Simulation summary

formula	space group	method	EFG V_zz (Mg) [×10²¹ V/m²]	EFG asymmetry parameter η at the Mg site	magnitude of C_Q(Mg) [MHz]	highest-frequency Mg NQR line [MHz]	EFG V_zz (Cu) [×10²¹ V/m²]	EFG asymmetry parameter η at the Cu site
Sc3MgCu2	P4/mmm	DFT (r2SCAN)	-0.52	0.00	2.52	0.757	0.32	0.00